Relaxed structures from a DFT study of B on Ga's site at the threading edge (a-type) dislocation in GaN (P63mc)

They can include metastable forms and reference structures, such as a clean host or a free molecule. Learned potentials proposed many of the starting structures, and made any amorphous part.

The defect in the dipole's cell (BGa339N340), relaxed in r2SCAN:
680
Lattice="27.1054 0 -0.0001 1.511 27.6512 -0.0001 0 0 10.3674" pbc="T T T"
Ga 19.52 1.55 0
Ga 22.855 1.596 0.001
Ga 26.238 1.743 0.003
Ga 2.548 1.928 0.002
Ga 9.426 1.944 -0.001
Ga 21.161 4.28 -0.001
Ga 4.116 4.731 0.002
Ga 7.865 4.751 0.002
Ga 22.719 7.039 -0.001
Ga 17.978 9.817 -0.001
Ga 21.075 9.781 0.002
Ga 24.164 9.858 0.005
Ga 27.191 10.05 0.004
Ga 19.525 12.559 0
Ga 22.58 12.578 0.005
Ga 25.584 12.778 0.006
Ga 1.443 13.059 0.004
Ga 4.452 13.266 0.002
Ga 7.516 13.287 0
Ga 24.009 15.491 0.006
Ga 26.978 15.771 0.01
Ga 2.894 15.974 0.008
Ga 9.05 16.016 0.002
Ga 5.97 16.056 0.004
Ga 25.322 18.484 0.015
Ga 1.264 18.682 0.014
Ga 10.63 18.748 0.001
Ga 4.375 18.795 0.007
Ga 7.509 18.815 0.003
Ga 26.473 21.327 0.012
Ga 2.641 21.484 0.008
Ga 9.12 21.54 0
Ga 5.888 21.555 0.003
Ga 21.023 23.689 0.003
Ga 24.52 23.881 0.014
Ga 27.934 24.089 0.008
Ga 4.189 24.236 0.004
Ga 7.504 24.281 0.001
Ga 19.345 26.489 -0.001
Ga 22.712 26.484 0.003
Ga 26.124 26.646 0.008
Ga 15.941 26.661 -0.001
Ga 2.432 26.833 0.005
Ga 5.829 26.988 0.001
Ga 9.174 26.989 -0.001
Ga 22.401 18.176 0.059
Ga 23.13 21.084 0.089
N 17.982 9.83 1.945
N 21.079 9.791 1.946
N 24.169 9.869 1.948
N 14.91 9.963 1.946
N 11.88 10.149 1.944
N 27.206 10.063 1.947
N 3.033 10.375 1.927
N 8.943 10.42 1.925
N 5.987 10.65 1.903
N 19.536 12.587 1.935
N 22.574 12.604 1.94
N 16.511 12.72 1.937
N 25.573 12.8 1.946
N 13.514 12.923 1.941
N 1.435 13.069 1.942
N 10.536 13.139 1.938
N 4.437 13.294 1.933
N 7.527 13.316 1.932
N 21.057 15.346 1.918
N 18.063 15.454 1.923
N 24 15.53 1.94
N 15.094 15.694 1.936
N 26.973 15.785 1.95
N 12.095 15.885 1.94
N 2.884 15.991 1.946
N 9.061 16.033 1.941
N 5.971 16.07 1.943
N 19.611 18.151 1.881
N 16.717 18.449 1.923
N 25.369 18.49 1.945
N 13.701 18.624 1.938
N 7.513 18.821 1.948
N 10.631 18.758 1.944
N 18.695 21.134 1.92
N 15.539 21.291 1.944
N 12.334 21.444 1.95
N 19.522 1.526 1.965
N 16.194 1.587 1.965
N 22.852 1.566 1.967
N 12.819 1.746 1.964
N 26.236 1.71 1.968
N 2.551 1.902 1.97
N 9.421 1.923 1.967
N 5.99 2.083 1.975
N 17.883 4.28 1.96
N 21.164 4.264 1.961
N 24.468 4.332 1.963
N 14.588 4.374 1.961
N 0.722 4.488 1.966
N 11.243 4.536 1.964
N 4.162 4.703 1.974
N 7.816 4.724 1.974
N 19.526 7.016 1.954
N 22.733 7.035 1.956
N 16.326 7.081 1.954
N 25.952 7.147 1.957
N 13.123 7.217 1.955
N 2.087 7.36 1.955
N 9.893 7.414 1.953
N 5.21 7.794 1.953
N 6.779 7.806 1.953
N 22.475 18.365 2.016
N 1.279 18.693 1.953
N 4.381 18.8 1.951
N 26.514 21.316 1.963
N 2.654 21.474 1.961
N 5.892 21.547 1.957
N 9.119 21.535 1.954
N 21.017 23.618 1.981
N 24.501 23.808 1.981
N 17.519 23.878 1.961
N 14.143 24.057 1.957
N 27.933 24.059 1.97
N 4.188 24.214 1.965
N 10.811 24.207 1.959
N 7.504 24.264 1.962
N 22.707 26.443 1.973
N 19.353 26.454 1.97
N 15.943 26.634 1.964
N 26.114 26.6 1.973
N 2.429 26.8 1.968
N 12.556 26.812 1.963
N 5.824 26.96 1.969
N 9.178 26.964 1.967
N 23.209 20.929 2.07
Ga 20.149 19.974 2.397
Ga 17.851 0.668 2.591
Ga 21.191 0.659 2.593
Ga 14.473 0.825 2.591
Ga 24.57 0.798 2.595
Ga 0.878 0.988 2.596
Ga 11.085 1.002 2.592
Ga 4.302 1.165 2.593
Ga 7.678 1.169 2.591
Ga 16.219 3.438 2.591
Ga 19.521 3.378 2.592
Ga 22.828 3.416 2.593
Ga 12.883 3.588 2.591
Ga 26.177 3.553 2.594
Ga 2.476 3.744 2.598
Ga 9.499 3.767 2.596
Ga 5.991 3.963 2.598
Ga 17.91 6.126 2.592
Ga 21.135 6.109 2.593
Ga 14.688 6.22 2.59
Ga 24.371 6.176 2.593
Ga 0.524 6.328 2.593
Ga 11.451 6.379 2.59
Ga 3.814 6.529 2.594
Ga 8.175 6.552 2.594
Ga 16.407 8.925 2.593
Ga 19.522 8.856 2.594
Ga 22.649 8.875 2.596
Ga 25.754 8.985 2.598
Ga 13.328 9.063 2.594
Ga 1.696 9.188 2.599
Ga 10.293 9.249 2.596
Ga 4.61 9.552 2.592
Ga 7.378 9.57 2.59
Ga 21.06 11.622 2.594
Ga 17.989 11.666 2.59
Ga 24.129 11.702 2.598
Ga 14.953 11.809 2.59
Ga 27.144 11.908 2.596
Ga 11.951 12.002 2.59
Ga 3.006 12.197 2.595
Ga 8.976 12.242 2.592
Ga 5.989 12.407 2.593
Ga 19.53 14.409 2.584
Ga 22.575 14.421 2.597
Ga 16.516 14.557 2.583
Ga 25.564 14.636 2.597
Ga 13.535 14.773 2.586
Ga 1.436 14.898 2.599
Ga 10.536 14.972 2.59
Ga 4.447 15.098 2.597
Ga 7.51 15.121 2.595
Ga 21.058 17.149 2.576
Ga 18.099 17.282 2.568
Ga 23.988 17.349 2.604
Ga 15.154 17.541 2.581
Ga 26.934 17.616 2.605
Ga 12.129 17.723 2.587
Ga 2.859 17.814 2.6
Ga 5.954 17.891 2.596
Ga 9.059 17.858 2.592
B 22.179 19.845 2.557
Ga 17.063 20.263 2.566
Ga 25.004 20.278 2.602
Ga 13.891 20.454 2.578
Ga 28.187 20.512 2.595
Ga 4.295 20.626 2.594
Ga 7.505 20.65 2.591
Ga 10.704 20.588 2.586
Ga 22.829 22.823 2.614
Ga 19.165 22.91 2.582
Ga 15.772 23.115 2.579
Ga 26.292 23.13 2.601
Ga 2.549 23.302 2.595
Ga 12.439 23.276 2.584
Ga 5.859 23.38 2.592
Ga 9.145 23.369 2.589
Ga 21.03 25.528 2.592
Ga 17.601 25.713 2.588
Ga 24.442 25.671 2.595
Ga 14.209 25.892 2.588
Ga 27.869 25.893 2.597
Ga 10.838 26.049 2.589
Ga 4.159 26.054 2.594
Ga 7.502 26.107 2.591
N 21.903 19.848 4.286
N 20.314 19.862 4.443
N 17.914 6.129 4.545
N 21.128 6.114 4.546
N 14.712 6.219 4.544
N 24.347 6.18 4.546
N 0.444 6.32 4.543
N 11.535 6.366 4.541
N 3.559 6.488 4.524
N 8.438 6.509 4.523
N 19.519 8.848 4.538
N 16.408 8.912 4.537
N 22.644 8.866 4.54
N 13.345 9.046 4.536
N 25.74 8.97 4.539
N 1.659 9.166 4.535
N 10.335 9.225 4.533
N 4.538 9.537 4.504
N 7.454 9.555 4.503
N 17.976 11.642 4.529
N 21.06 11.602 4.533
N 24.141 11.679 4.536
N 14.946 11.79 4.532
N 27.156 11.884 4.537
N 11.948 11.981 4.534
N 3.004 12.191 4.527
N 8.982 12.236 4.524
N 5.991 12.371 4.514
N 19.514 14.363 4.515
N 22.595 14.379 4.528
N 16.507 14.538 4.522
N 25.589 14.602 4.536
N 13.527 14.752 4.531
N 1.446 14.888 4.538
N 10.529 14.96 4.532
N 4.455 15.082 4.532
N 7.504 15.104 4.53
N 21.061 17.023 4.484
N 18.112 17.262 4.499
N 24.013 17.288 4.525
N 15.166 17.524 4.527
N 26.928 17.609 4.548
N 12.131 17.712 4.535
N 2.859 17.805 4.543
N 9.055 17.849 4.537
N 5.952 17.885 4.54
N 17.167 20.256 4.526
N 13.923 20.454 4.539
N 10.712 20.591 4.544
N 7.504 20.655 4.547
N 15.79 23.13 4.549
N 12.443 23.292 4.549
N 17.847 0.694 4.559
N 21.193 0.689 4.561
N 14.472 0.85 4.555
N 24.576 0.837 4.559
N 0.879 1.021 4.56
N 11.086 1.027 4.557
N 4.307 1.2 4.564
N 7.674 1.201 4.562
N 19.519 3.394 4.553
N 22.826 3.437 4.554
N 16.219 3.454 4.552
N 12.89 3.603 4.553
N 26.171 3.576 4.555
N 2.464 3.76 4.562
N 9.512 3.779 4.561
N 5.992 4.023 4.574
N 24.954 20.292 4.556
N 28.174 20.519 4.554
N 4.291 20.633 4.55
N 19.215 22.944 4.555
N 22.843 22.934 4.575
N 26.286 23.161 4.569
N 2.547 23.326 4.559
N 5.859 23.398 4.554
N 9.145 23.385 4.551
N 21.031 25.569 4.568
N 17.605 25.737 4.556
N 24.455 25.731 4.562
N 14.21 25.917 4.553
N 27.873 25.929 4.561
N 4.163 26.085 4.56
N 7.502 26.13 4.557
N 10.834 26.075 4.556
Ga 4.883 7.711 5.088
Ga 7.11 7.729 5.088
Ga 19.679 18.125 5.147
Ga 22.44 18.133 5.144
Ga 18.898 21.105 5.139
Ga 23.222 21.099 5.138
Ga 16.19 1.612 5.182
Ga 19.52 1.55 5.183
Ga 22.855 1.596 5.185
Ga 26.238 1.744 5.185
Ga 12.821 1.768 5.182
Ga 2.548 1.928 5.185
Ga 9.426 1.944 5.183
Ga 5.992 2.117 5.181
Ga 17.883 4.294 5.181
Ga 21.161 4.28 5.182
Ga 14.594 4.387 5.179
Ga 24.462 4.351 5.182
Ga 0.704 4.504 5.18
Ga 11.264 4.545 5.177
Ga 4.116 4.731 5.186
Ga 7.866 4.751 5.185
Ga 19.523 7.018 5.182
Ga 22.719 7.038 5.183
Ga 16.336 7.081 5.18
Ga 25.908 7.146 5.182
Ga 13.169 7.214 5.177
Ga 1.942 7.35 5.181
Ga 10.043 7.402 5.179
Ga 17.977 9.817 5.182
Ga 21.075 9.78 5.185
Ga 24.165 9.856 5.188
Ga 14.915 9.952 5.181
Ga 27.193 10.048 5.187
Ga 11.898 10.135 5.182
Ga 3.012 10.373 5.182
Ga 8.97 10.417 5.179
Ga 5.99 10.574 5.169
Ga 19.525 12.558 5.182
Ga 22.582 12.574 5.189
Ga 16.504 12.706 5.178
Ga 25.588 12.772 5.188
Ga 13.507 12.903 5.18
Ga 1.445 13.057 5.188
Ga 10.531 13.127 5.182
Ga 4.453 13.265 5.186
Ga 7.517 13.287 5.184
Ga 21.047 15.273 5.186
Ga 18.067 15.44 5.17
Ga 24.023 15.475 5.196
Ga 15.091 15.673 5.176
Ga 26.983 15.768 5.193
Ga 12.089 15.868 5.181
Ga 2.897 15.973 5.191
Ga 9.052 16.016 5.185
Ga 5.972 16.056 5.187
Ga 16.756 18.425 5.17
Ga 25.339 18.476 5.212
Ga 13.717 18.609 5.178
Ga 1.274 18.683 5.197
Ga 10.633 18.748 5.184
Ga 4.379 18.795 5.191
Ga 7.511 18.815 5.187
Ga 15.6 21.285 5.168
Ga 26.497 21.325 5.196
Ga 12.352 21.446 5.177
Ga 2.649 21.485 5.189
Ga 9.123 21.54 5.183
Ga 5.891 21.555 5.186
Ga 21.031 23.691 5.196
Ga 17.532 23.892 5.183
Ga 24.526 23.893 5.2
Ga 14.149 24.074 5.179
Ga 27.937 24.092 5.192
Ga 4.191 24.238 5.187
Ga 10.811 24.224 5.181
Ga 7.505 24.281 5.184
Ga 19.346 26.489 5.182
Ga 22.715 26.485 5.186
Ga 26.126 26.649 5.188
Ga 15.943 26.659 5.182
Ga 2.433 26.834 5.188
Ga 12.555 26.836 5.182
Ga 5.83 26.988 5.184
Ga 9.174 26.988 5.182
N 19.521 1.53 7.148
N 16.193 1.589 7.148
N 12.818 1.747 7.147
N 17.882 4.281 7.143
N 21.164 4.266 7.144
N 24.469 4.334 7.146
N 14.587 4.374 7.144
N 0.724 4.491 7.149
N 11.242 4.536 7.147
N 19.525 7.014 7.138
N 22.733 7.034 7.139
N 16.325 7.08 7.137
N 25.953 7.146 7.141
N 13.122 7.216 7.138
N 2.089 7.359 7.139
N 9.892 7.414 7.137
N 5.21 7.794 7.137
N 6.78 7.806 7.137
N 17.98 9.825 7.128
N 21.079 9.787 7.13
N 24.17 9.865 7.132
N 14.909 9.961 7.129
N 11.879 10.149 7.128
N 27.209 10.058 7.131
N 3.034 10.375 7.111
N 8.943 10.42 7.109
N 5.987 10.65 7.086
N 19.531 12.573 7.118
N 22.575 12.593 7.123
N 16.508 12.713 7.12
N 25.58 12.786 7.129
N 13.512 12.921 7.125
N 1.436 13.069 7.126
N 10.535 13.139 7.121
N 4.438 13.293 7.117
N 7.527 13.315 7.115
N 21.043 15.312 7.107
N 18.054 15.438 7.103
N 24.021 15.491 7.13
N 15.089 15.691 7.12
N 26.974 15.785 7.133
N 12.092 15.884 7.124
N 2.886 15.991 7.129
N 9.061 16.033 7.125
N 5.971 16.069 7.127
N 19.582 18.12 7.067
N 22.488 18.152 7.06
N 16.701 18.448 7.108
N 25.362 18.502 7.149
N 13.692 18.625 7.121
N 1.283 18.695 7.137
N 4.382 18.801 7.135
N 7.512 18.821 7.132
N 10.628 18.759 7.128
N 18.597 21.159 7.074
N 23.457 21.165 7.082
N 15.5 21.302 7.12
N 26.567 21.335 7.15
N 12.322 21.447 7.131
N 2.671 21.479 7.144
N 5.896 21.548 7.14
N 9.116 21.536 7.137
N 17.514 23.886 7.147
N 14.139 24.062 7.14
N 4.192 24.218 7.149
N 10.809 24.209 7.143
N 7.505 24.265 7.146
N 15.941 26.637 7.147
N 12.554 26.814 7.146
N 22.853 1.571 7.151
N 26.242 1.718 7.151
N 2.553 1.904 7.153
N 9.421 1.924 7.151
N 5.991 2.083 7.159
N 4.163 4.704 7.158
N 7.816 4.725 7.157
N 21.031 23.634 7.172
N 24.542 23.884 7.167
N 27.946 24.073 7.152
N 19.351 26.459 7.153
N 22.71 26.456 7.158
N 26.128 26.624 7.154
N 2.434 26.806 7.152
N 5.826 26.962 7.152
N 9.178 26.965 7.15
Ga 18.067 17.257 7.747
Ga 19.911 19.941 7.657
Ga 22.136 19.961 7.671
Ga 17.85 0.672 7.775
Ga 21.189 0.667 7.777
Ga 14.472 0.827 7.775
Ga 24.577 0.813 7.78
Ga 0.881 0.993 7.78
Ga 11.085 1.003 7.776
Ga 4.303 1.166 7.776
Ga 7.678 1.17 7.775
Ga 16.218 3.439 7.775
Ga 19.52 3.38 7.776
Ga 22.828 3.42 7.777
Ga 12.882 3.589 7.775
Ga 26.18 3.558 7.778
Ga 2.477 3.746 7.782
Ga 9.498 3.768 7.78
Ga 5.992 3.963 7.782
Ga 17.909 6.126 7.775
Ga 21.135 6.109 7.777
Ga 14.687 6.22 7.774
Ga 24.372 6.176 7.777
Ga 0.525 6.329 7.777
Ga 11.45 6.379 7.774
Ga 3.815 6.529 7.777
Ga 8.175 6.552 7.777
Ga 16.405 8.923 7.777
Ga 19.521 8.854 7.777
Ga 22.65 8.873 7.78
Ga 25.755 8.983 7.782
Ga 13.326 9.061 7.777
Ga 1.698 9.187 7.783
Ga 10.293 9.248 7.779
Ga 4.61 9.552 7.776
Ga 7.378 9.57 7.774
Ga 21.059 11.617 7.777
Ga 17.984 11.658 7.774
Ga 24.131 11.697 7.782
Ga 14.95 11.806 7.774
Ga 27.149 11.901 7.781
Ga 11.95 12.001 7.774
Ga 3.007 12.197 7.779
Ga 8.976 12.242 7.776
Ga 5.989 12.406 7.777
Ga 19.518 14.391 7.77
Ga 22.575 14.409 7.78
Ga 16.506 14.547 7.767
Ga 25.579 14.617 7.784
Ga 13.531 14.771 7.77
Ga 1.438 14.899 7.782
Ga 10.534 14.972 7.774
Ga 4.448 15.098 7.781
Ga 7.51 15.12 7.778
Ga 21.048 17.113 7.754
Ga 23.996 17.31 7.788
Ga 15.14 17.538 7.764
Ga 26.936 17.619 7.788
Ga 12.123 17.722 7.771
Ga 2.861 17.813 7.784
Ga 5.954 17.891 7.779
Ga 9.057 17.857 7.776
Ga 16.995 20.269 7.75
Ga 25.06 20.318 7.793
Ga 13.869 20.456 7.762
Ga 28.213 20.516 7.784
Ga 4.303 20.627 7.778
Ga 7.505 20.65 7.775
Ga 10.697 20.589 7.77
Ga 19.16 22.911 7.762
Ga 22.895 22.902 7.788
Ga 15.765 23.12 7.761
Ga 26.307 23.15 7.781
Ga 2.555 23.307 7.778
Ga 12.436 23.278 7.768
Ga 5.861 23.381 7.776
Ga 9.145 23.37 7.772
Ga 21.029 25.539 7.775
Ga 17.599 25.718 7.772
Ga 24.461 25.716 7.784
Ga 14.207 25.896 7.772
Ga 27.876 25.903 7.781
Ga 4.161 26.057 7.778
Ga 7.503 26.108 7.775
Ga 10.837 26.051 7.773
N 17.846 0.694 9.743
N 21.193 0.689 9.745
N 24.575 0.835 9.745
N 14.472 0.851 9.739
N 0.879 1.021 9.745
N 11.085 1.027 9.741
N 4.307 1.2 9.748
N 7.673 1.202 9.746
N 19.519 3.394 9.737
N 22.826 3.436 9.738
N 16.219 3.454 9.736
N 12.89 3.603 9.736
N 26.171 3.576 9.74
N 2.464 3.76 9.746
N 9.512 3.779 9.745
N 17.914 6.129 9.729
N 21.128 6.114 9.73
N 14.712 6.219 9.728
N 24.347 6.18 9.73
N 0.443 6.32 9.727
N 11.535 6.365 9.725
N 3.558 6.488 9.707
N 8.437 6.509 9.707
N 19.519 8.848 9.722
N 16.407 8.912 9.721
N 22.644 8.867 9.724
N 13.344 9.045 9.72
N 25.739 8.971 9.723
N 1.658 9.167 9.719
N 10.335 9.224 9.717
N 4.538 9.537 9.688
N 7.453 9.555 9.687
N 17.976 11.642 9.714
N 21.059 11.603 9.717
N 24.139 11.681 9.72
N 14.944 11.788 9.716
N 27.152 11.888 9.723
N 11.947 11.981 9.718
N 3.002 12.192 9.711
N 8.981 12.235 9.708
N 5.99 12.371 9.698
N 19.51 14.365 9.702
N 22.589 14.382 9.71
N 16.501 14.534 9.706
N 25.58 14.612 9.724
N 13.523 14.751 9.715
N 1.441 14.89 9.721
N 10.527 14.96 9.716
N 4.453 15.082 9.716
N 7.502 15.104 9.714
N 21.064 17.043 9.683
N 18.089 17.249 9.677
N 23.958 17.32 9.729
N 15.157 17.523 9.71
N 26.913 17.612 9.728
N 12.127 17.711 9.719
N 2.852 17.806 9.727
N 9.053 17.849 9.721
N 5.948 17.885 9.724
N 20.229 19.862 9.698
N 21.787 19.878 9.698
N 17.143 20.258 9.712
N 13.914 20.454 9.725
N 28.159 20.518 9.743
N 4.285 20.633 9.735
N 10.708 20.591 9.728
N 7.501 20.655 9.731
N 19.204 22.941 9.733
N 15.785 23.13 9.732
N 26.284 23.162 9.749
N 2.545 23.324 9.743
N 12.441 23.293 9.733
N 5.857 23.397 9.738
N 9.144 23.385 9.735
N 17.604 25.74 9.74
N 14.208 25.918 9.737
N 27.872 25.928 9.746
N 4.162 26.085 9.744
N 7.502 26.13 9.741
N 10.833 26.075 9.739
N 5.992 4.023 9.758
N 24.89 20.312 9.763
N 22.842 22.912 9.778
N 21.029 25.569 9.752
N 24.453 25.729 9.754
Ga 4.883 7.712 10.271
Ga 7.11 7.729 10.271
Ga 19.645 18.1 10.344
Ga 16.19 1.612 10.366
Ga 12.82 1.769 10.366
Ga 5.991 2.117 10.365
Ga 17.883 4.294 10.365
Ga 14.594 4.387 10.363
Ga 24.461 4.351 10.366
Ga 0.704 4.504 10.364
Ga 11.263 4.546 10.361
Ga 19.523 7.018 10.366
Ga 16.336 7.081 10.364
Ga 25.907 7.147 10.366
Ga 13.168 7.213 10.361
Ga 1.941 7.351 10.366
Ga 10.043 7.402 10.363
Ga 14.914 9.951 10.366
Ga 11.898 10.135 10.366
Ga 3.011 10.374 10.366
Ga 8.969 10.417 10.363
Ga 5.989 10.574 10.353
Ga 16.502 12.703 10.363
Ga 13.506 12.903 10.364
Ga 10.53 13.127 10.366
Ga 21.044 15.282 10.364
Ga 18.058 15.434 10.359
Ga 15.087 15.672 10.36
Ga 12.087 15.867 10.366
Ga 16.744 18.424 10.355
Ga 13.711 18.609 10.364
Ga 18.854 21.117 10.355
Ga 15.587 21.288 10.359
Ga 12.348 21.447 10.363
Ga 17.527 23.895 10.363
Ga 14.147 24.075 10.363
Ga 10.81 24.225 10.365
Ga 12.554 26.837 10.366
